Simulation summary

1. (CH<sub>3</sub>)<sub>3</sub>CNH<sub>2</sub>* decomposition to CH<sub>3</sub>C(CH<sub>2</sub>)(CH<sub>3</sub>)NH<sub>2</sub>* and H* on the (110) face of molybdenum carrying 2.3 acetylacetonate groups per square nanometer, 1.75 nm² cell, acac: acetylacetonate: rev-vdW-DF2 (remark: this method missed its lab check on clean surfaces' barriers; the layer has a lower arrangement that the search missed; any barrier to entering the layer is left out) energy of the transition state relative to the gas-phase reactant -0.17 eV
2. GeSe<sub>2</sub> glass, one CO2 molecule: rev-vdW-DF2 on r²SCAN+rVV10 geometries (remark: not checked against measurements; a learned potential made the glass; in some cells counted from a lower form of the glass) solution energy at the lowest site (from the free gas, negative if bound, median over 5 cells) -0.38 eV
3. WN (space group Pm-3m, No. 221), point defect Ca<sub>W</sub>: PBEsol on r²SCAN geometries (remark: not checked against measurements) solution energy (against bulk Ca and bulk W) 2.70 eV
4. single Ta adatom at a square-microfacet (A-type) step on the Ir(111) surface: transition-state theory on r²SCAN+rVV10 (remark: this method missed its lab check on barriers) rate per path of hopping on the terrace (25 °C) 480 s⁻¹, rate per path of hopping on the terrace (100 °C) 43000 s⁻¹, rate per path of hopping on the terrace (250 °C) 7.4e+06 s⁻¹, rate per path of hopping on the terrace (400 °C) 1.3e+08 s⁻¹
5. La-doped zinc-blende ZnO (8.33% of cation sites) with 4.17% compensating cation vacancies, σ = 0, single SQS configuration, Zn<sub>42</sub>La<sub>4</sub>O<sub>48</sub>: r²SCAN+rVV10 (remark: not checked against measurements) energy relative to the wurtzite phase 5.6 meV per formula unit
6. α-quartz SiO<sub>2</sub> (space group P3<sub>2</sub>21, No. 154), nearest-neighbor C<sub>Si</sub>–H<sub>i</sub> pair, spin-polarized, total moment 0 μB at charge state +1 and 1 μB at charge state 0, not the lowest-energy structure but a metastable one at charge state +1: HISS (remark: it has rearranged away from the named sites; one charge is never the lowest (negative U); such values missed their lab check) relaxation energy (charge +1, from the geometry of charge 0) 2.88 eV, relaxation energy (charge 0, from the geometry of charge +1) 2.14 eV
7. B-for-Si substitution at the CSL interface of tetragonal MoSi<sub>2</sub>(110) and WC-type TaN(0001) (N-terminated), Γ = 1/0.71 atoms/nm², 4:9 interface supercell, twisted by 0.1°, TaN lattice strained 2.8% and 2.5%: RPBE (remark: the same calculation in r2SCAN missed its lab check; an idealized interface, with no sites tried inside the TaN; the fracture surfaces are metastable) Rice-Wang change in the work of separation per solute atom (negative if embrittling) (solute on the TaN fracture surface) -0.13 eV
8. gaseous SeF6, name: selenium hexafluoride: binary-encounter-Bethe (BEB) theory on G0W0 levels//ωB97X-D3(BJ) (remark: this method missed its lab check) peak total electron-impact ionization cross section 9.53 Å²
9. rutile TiO<sub>2</sub> codoped with 1 In_Ti and 1 Cl_O per 16 f.u., lowest-energy config. found, stress = 0, SG Cm, ideal rutile axes, a ≤ b: r²SCAN+rVV10 (remark: not checked against measurements; the rutile cell can't hold a distortion that may lower it; undoped rutile TiO2 comes out much too soft; includes local shifts around the defects) mean polar displacement of Ti along a 0.007 Å, mean polar displacement of Ti along b 0.033 Å, mean polar displacement of Ti along c 0.000 Å
10. uncovered (0001) face of cobalt, C atom (bonded to N and 2 C) of intact adsorbed benzotriazole, surface coverage 1.19 nm⁻²: PBEsol ΔSCF on r²SCAN+rVV10 geometries (remark: not checked against measurements) core-level C 1s binding-energy shift (relative to C bonded to N and 2 C in gaseous benzotriazole, 1.36, 1.39 and 1.41 Å from its heavy neighbours, after adding the adsorbate-free surface's work function) -0.88 eV
11. clean diamond(100) in the symmetric-dimer (2×1) structure, O atom (in C5H7O2; bonded to 2 C) of reacted acetylacetone (enol) (split into C5H7O2 (on C) and H (on C)), surface coverage 0.99 nm⁻²: r²SCAN ΔSCF on r²SCAN+rVV10 geometries (remark: not checked against measurements; other products may be lower) core-level O 1s binding-energy shift (relative to O bonded to C in gaseous Hacac) 0.18 eV, initial-state part of the O 1s shift (relative to O bonded to C in gaseous Hacac) 1.46 eV, final-state (screening) part of the O 1s shift (relative to O bonded to C in gaseous Hacac) -1.28 eV
12. 4H-SiC (space group P6<sub>3</sub>mc, No. 186), nearest-neighbor Sc<sub>Si</sub>–v<sub>Si</sub> pair, Si_h–Si_k site pair, M(q = -2) = 3 μ_B, M(q = -3) = 2 μ_B: HSE (remark: the same atoms are lower as another defect; the spin is unsure; the pair isn't bound at some charges; such values missed their lab check) emission width at 0 K (hole capture at charge -3) 0.31 eV
13. outward diffusion of N at the Si-terminated PtSi(011) surface, axes b < a < c, 1.3 N atoms/nm², from its most stable site 2.37 to 4.73 Å deep to that up to 2.37 Å deep: RPBE on rescaled rev-vdW-DF2 geometries (remark: not checked against measurements) overall barrier (without zero-point energy) 0.89 eV
14. threefold-coordinated Si atom with one dangling bond and three Si neighbours, near the interface between HfO<sub>2</sub> and Si(001), 0.7 Å into the Si from interface 2, the lower (001) face of Si against HfO2, total charge 0, reaction: Si-F + H2O → Si-OH + HF: r²SCAN (remark: one path at one site in one model; an end point may not be fully relaxed; the path dips below its start; the path dips below its end; not checked against measurements) reaction energy (final less initial state) 0.30 eV
15. baddeleyite (ZrO<sub>2</sub>), nearest-neighbor Al<sub>Zr</sub>–N<sub>O</sub> pair, charge +1, spin 1/2, on the O site with 3 Zr at a mean 2.09 Å, about C1 symmetry, nucleus: Al with 4 O at 1.79 to 2.08 Å and 1 N at 1.93 Å, part of the defect, 1.93 Å from the atom with the most spin: DD-PBE0 on HSE06 geometries (remark: this charge is never the stable one) quadrupole coupling eQVzz/h of ²⁷Al -7.11 MHz, net spin on the atom (in its Voronoi cell) -0.002 electrons
16. amorphous Ga-Zn oxide (Ga:Zn = 5:1), O atom (of those within 4 Å) whose 1s level changes most at an O vacancy (charge 0): HSE06 on r²SCAN geometries (remark: such values missed their lab check; a learned potential made the glass; some sites include a lasting rearrangement of the glass) size of the quadrupole coupling C_Q of ¹⁷O (mean over the 7 sites where it's bonded to 3 Ga) 5.12 MHz, size of the quadrupole coupling C_Q of ¹⁷O (mean over the 3 sites where it's bonded to 3 Ga and 1 Zn) 2.18 MHz